Simulation summary

| Formula | Symmetry | Case | Functional | Result |
|---|---|---|---|---|
| Mg3BN3 | P4/mmm | (110) face, 10.9 Å thick layer | SCAN+rVV10 | valence band maximum below the vacuum level 3.88 eV |
| NbPt3 | P21/m | Mn substituting for Pt (site 1 of 4), 4.17% Mn | hybrid DFT (HSE06) | mean density of states in a window of roughly ±0.4 eV centred on EF 0.344 states/eV per atom; near-EF spin polarization -9.18 %; cell spin magnetic moment 3.475 μB; largest atomic spin magnetic moment 4.305 μB |